DFT results

When cubic Ru (Fm-3m, No. 225) (stretched along [100] with all other stress components relaxed to a constant 8 GPa hydrostatic pressure, stress and strain in excess of their hydrostatic values) is calculated with r2SCAN (remark: past the first instability in r2SCAN), the strain enthalpy (at 25% tensile strain) is 687.1 meV/atom, the strain enthalpy (at 27.5% tensile strain) is 786.3 meV/atom, the strain enthalpy (at 30% tensile strain) is 884.5 meV/atom and the strain enthalpy (at 32.5% tensile strain) is 979.9 meV/atom.